DFT results

With r2SCAN+rVV10, we obtain for a C atom (bonded to H and 2 C, and to 2 W of the surface) of intact adsorbed Mo(C6H6)2 on bare W(110) surface (coverage 0.88 × 10¹⁴ cm⁻²) (remark: partly dissociated, with a bond stretched by over 18%) a C-H bond distance of 1.10 angstrom, a smallest bond length d(C–C) of 1.47 angstrom, a length of the longest carbon–carbon bond of 1.49 angstrom, a distance from C to the nearest surface W atom of 2.44 angstrom, a maximum bond length r_max(C–W_surf) of 2.45 angstrom and a z − z(top heavy atom of the adsorbate-free surface) of 2.0 angstrom.